Simulation summary

Task: estimate the r2SCAN ΔSCF on HSE06 geometries result for an O atom (bonded to 1 Hf at 2.02 Å and 2 Zr at 2.16 to 2.23 Å; 1.9 Å into the amorphous Hf0.5Zr0.5O2 from the SiO2/Hf0.5Zr0.5O2 interface nearest the channel's lower face) in a stack of Hf0.5Zr0.5O2/SiO2 gate stack on Si(001) (remark: atoms' shifts narrowly missed their lab check; one small model of the interface; includes this model's interface dipole).
Answer: O 1s XPS chemical shift referenced to the mean line in the interior of the amorphous SiO2 above the channel -1.85 eV

Q: What does LAK ΔSCF on r2SCAN geometries give for an O atom (neighbours Ga at 1.83 Å (which has 4 O), Ga at 1.93 Å (5 O), Ga at 1.99 Å (5 O); 2.71 Å from the defect) at an O vacancy (charge +2; the missing O was bonded to 1 In and 2 Ga; nearest metals In at 2.0 Å, Ga at 2.7 Å, Ga at 3.0 Å, Ga at 3.2 Å and Ga at 3.7 Å) in a-InGaZnO4 at a low density of 4.75 g/cm³ (remark: not checked against measurements; a learned potential made the glass; includes a lasting rearrangement of the glass; without the cell's charged background, about 0.2 eV higher per unit of positive charge)?
A: The O 1s binding energy relative to the average for oxygen in the defect-free film is 0.24 eV.

Q: What does r2SCAN ΔSCF give for a tin–aluminum defect pair (Sn_Zn–Al_Zn) in wurtzite ZnO (charge +1, atom: O with 1 Al at 1.76 Å, 2 Zn at 2.00 Å and 1 Sn at 2.39 Å, 1.8 Å from the defect) (remark: such values missed their lab check)?
A: The binding-energy shift of the O 1s photoemission peak from its position in the defect-free material is 0.11 eV, the initial-state contribution to the O 1s core-level shift relative to the perfect crystal is 0.22 eV and the final-state relaxation contribution to the O 1s BE shift from the perfect-lattice value is -0.11 eV.

Q: What does r2SCAN ΔSCF give for a substitutional lithium impurity at the hafnium site (Li_Hf) in monoclinic HfO2 (charge -1, atom: O with 1 O at 1.49 Å, 1 Li at 2.09 Å and 1 Hf at 2.15 Å, 2.1 Å from the defect) (remark: such values missed their lab check)?
A: The O 1s core-level shift relative to the same site in the perfect crystal is 1.58 eV, the O 1s BE shift referenced to the mean over O sites in the pristine host is 1.34 eV, the initial-state component of the oxygen 1s XPS chemical shift, referenced to the same crystallographic site in the defect-free host is 1.47 eV and the core-hole screening component of the oxygen 1s XPS chemical shift vs. the same crystallographic site in the defect-free crystal is 0.11 eV.

Q: What does r2SCAN ΔSCF on HSE06 geometries give for an O atom (bonded to 3 Zr at 2.07 to 2.21 Å; 5.8 Å into the amorphous ZrO2 from the interface) in a stack of bilayer of a-ZrO2 on top of a-Al2O3 (remark: atoms' shifts narrowly missed their lab check; one small model of the interface)?
A: The ΔE_B(O 1s) referenced to the average line position inside the a-ZrO2 layer is -0.05 eV.

Q: What does PBEsol ΔSCF on r2SCAN+rVV10 geometries give for an O atom (in Cl2MoO; bonded to Mo, and to W of the surface) of the adsorbed product of the step MoO2Cl2 → MoOCl2* + O* on clean W(110) (areal coverage of 0.88 per square nanometer) (remark: not checked against measurements; the product may have lower forms)?
A: The O 1s BE shift (after adding the work function of the surface without adsorbates, reference: O attached to Mo in MoO2Cl2 vapor) is -3.30 eV.

Task: estimate the r2SCAN ΔSCF on HSE06 geometries result for an O atom (bonded to 3 Al at 1.75 to 2.05 Å; 2.9 Å from the defect's centre; 5.1 Å into the amorphous Al2O3 from the interface at the Ga face (0001) of GaN) at an O vacancy (charge 0; 3.6 Å into the amorphous Al2O3 from the interface at the Ga face (0001) of GaN) in a stack of Al2O3/GaN(0001) interface (remark: atoms' shifts narrowly missed their lab check; one small model of the interface; the glass has partly ordered).
Answer: oxygen 1s binding energy minus its average over the interior of the amorphous Al2O3 lacking the defect -0.82 eV

Q: What does PBEsol ΔSCF on r2SCAN geometries give for a vacancy of O next to a vacancy of Ti in anatase TiO2 (I41/amd) (charge -2, atom: O with 2 Ti at 1.82 Å, 2.0 Å from the defect) (remark: such values missed their lab check; HSE06 may give another structure)?
A: The binding-energy shift of the O 1s photoemission peak from its position in the defect-free material is -0.52 eV.

Task: estimate the HSE06 ΔSCF on r2SCAN+rVV10 geometries result for an O atom (in C8H8O2Ru; bonded to C; accepting an H bond from O; one of 2 alike) of the adsorbed product of the step Ru(chd)(CO)3 → Ru(chd)(CO)2* + CO (chd = 1,3-cyclohexadiene) on α-cristobalite SiO2(101) with 4.9 single silanols per nm² (coverage 0.61 per nm²) (remark: not checked against measurements; the product may have lower forms).
Answer: core-level O 1s binding-energy shift (relative to O bonded to C in gaseous Ru(chd)(CO)3) -0.99 eV

Q: What does HSE06 ΔSCF give for an O atom (bonded to 2 Hf at 2.01 to 2.04 Å and 1 Zn at 2.08 Å; 4.9 Å from the defect's centre; 1.4 Å into the amorphous HfO2 from the interface) at an O vacancy (charge 0; 4.4 Å into the amorphous HfO2 from the interface) in a stack of bilayer of a-HfO2 on top of a-In3GaZn2O8 (remark: atoms' shifts narrowly missed their lab check; one small model of the interface)?
A: The defect-induced shift in the O 1s binding energy of the same atom is 0.01 eV.

Task: estimate the r2SCAN ΔSCF result for an O atom (neighbours Zn at 1.96 Å (which has 4 O), Zn at 2.02 Å (4 O), In at 2.09 Å (4 O), Zn at 2.10 Å (4 O); 2.3 Å from the defect) at an O vacancy (charge 0; the missing O was bonded to 2 In and 2 Zn; nearest metals Zn at 2.1 Å, In at 2.3 Å, Zn at 2.3 Å, In at 2.5 Å and Zn at 2.9 Å) in amorphous In-Ga-Zn oxide (In:Ga:Zn = 5:1:6) (remark: not checked against measurements; a learned potential made the glass; it may ionize in a larger cell).
Answer: O 1s binding energy relative to the average for oxygen in the defect-free film 0.15 eV

Q: What does PBEsol ΔSCF on r2SCAN+rVV10 geometries give for an O atom (bonded to C; O-C 1.15 Å; one of 2 alike) of intact adsorbed Co(CO)3(NO) on bare Si(100), with buckled dimers (p(2×2)) (coverage 0.85 per nm²) (remark: not checked against measurements; less sure, as electrons probably drifted into a level that the hole pulls down)?
A: The O 1s binding energy shift relative to O bonded to C in gas-phase Co(CO)3(NO) is -2.31 eV.